DFT results

| crystal | space group | method | remark | V/N [Å^3/atom] |
|---|---|---|---|---|
| HgZn2SSe2 | Imm2 | PBEsol | - | 23.2 |
| CuAg2Sn3Sb3 | R3 | r2SCAN+rVV10 | - | 23.8 |
| Sr2MgAu intermetallic | P4/mmm, no. 123 | PET-OMat-S (machine-learned potential) | - | 32.4 |
| UPdIn intermetallic | P-62m, no. 189 | PET-OMat-S (machine-learned potential) | - | 22.2 |
| Ti6MoCo5 intermetallic | Immm, no. 71 | MACE-MPA-0 (machine-learned potential) | - | 13.6 |
| InGa3Al2Te6 (indium gallium aluminum telluride) | Cm, no. 8 | HSE06+D3 | - | 32.0 |
| AgAu3Sb (silver gold antimonide) | C2/c, no. 15 | PET-OMat-S (machine-learned potential) | - | 19.5 |
| Ba2SrCaTi4O12 | I4mm, no. 107 | rigid-ion Morse (force field) | doubtful | 12.3 |